With r²SCAN+rVV10, we obtain for PbO (P63mc) an energy relative to the P4/nmm phase of 247.7 meV/atom.

With RPA@r²SCAN, we obtain for rhombohedral TaPd (R$\bar{3}$m) an energy relative to the P4/nmm phase of 249.9 meV/atom.

With MACE-MPA-0 (machine-learned potential), we obtain for hexagonal WC (P$\bar{6}$m2) an energy relative to the P4/nmm phase of -363.6 meV/atom.

Calculations on cubic CoNi (Pm$\bar{3}$m) with PBEsol+SOC (remark: doubtful: it includes the strain energy of another functional's geometry) yield an energy relative to the P4/nmm phase of 177.0 meV/atom.